Compound	Space group	Case	Theory	Result
NaMnCrO4	Pnma	-	r2SCAN+U	E_form -2.13 eV/atom
Fe₂LiF₆	#12	-	DFT (PBE)	largest local moment 3.65 μ_B; saturation magnetisation μ_0M_s 0.00 T; min(E_non-FM) − E_FM -7 meV per magnetic atom
Be₃RbH₇	#156	-	r2SCAN+rVV10	E_form -0.06 eV/atom
MnCl2	Pnnm	element: Mn	r2SCAN+U+V	average linear-response Hubbard U (r2SCAN) 4.70 eV; mean extended Hubbard parameter V for metal–ligand pairs (r2SCAN, linear response) 0.14 eV
In2AlAs3	I-4m2	-	r2SCAN+rVV10	crystal density 5.09 g/cc; energy relative to the most stable decomposition products 13 meV per atom; E_coh per atom 3.47 eV/atom
CaMn3Te4	Fdd2	-	r2SCAN+rVV10	E_form -0.83 eV/atom
Pt₂NiK₂S₄	#69	-	r2SCAN+rVV10	E_form -0.83 eV/atom
Pt₄Co₅Lu	#139	u: 6.6, double counting: fixed, kelvin: 600	PBEsol+DMFT at 600 K with U = 6.6 eV and a fixed double counting	proportion of states on the magnetic ions at the poorer edge of the DMFT band gap, defined as 0 if the gap is absent or set by a broad band 0.0 %
As₃S₆I	#2	-	HISS	calculated bandgap energy E_g from HISS 2.77 eV; calculated E_g^dir − E_g (HISS) 0.00 eV
Ni₄GdP₂	#136	-	r2SCAN+rVV10	largest local moment 7.01 μ_B; saturation magnetisation μ_0M_s 0.00 T; magnitude of the spin polarisation of the Fermi-level density of states 0.0 %; min(E_non-FM) − E_FM -5 meV per magnetic atom
MnF2	Pbcn	-	r2SCAN+rVV10	max. AM spin splitting 0.17 eV; mean altermagnetic band splitting 0.025 eV; E(lowest non-altermagnetic order) − E(lowest altermagnetic order) 8.4 meV per magnetic atom
SnHfSe₂S	#62	-	HSE06+D3	E_form -1.20 eV/atom